Compound	System	Theory	Remark	Isotropic ²⁹Si hyperfine coupling a [MHz]	Axial ²⁹Si hyperfine coupling b (A∥ = a + 2b) [MHz]
4H-silicon carbide	Mg_Si–Sc_Si pair, 4H polytype, charge -1, spin 1, on the hexagonal site of Si and the quasi-cubic site of Si, about C1 symmetry, nucleus: Si with 4 C at 1.85 to 1.89 Å, 3.44 Å from the atom with the most spin	DD-PBE0 on HSE06 geometries	the ground state is unsure; the isotropic part lacks core polarization	13.1	-0.67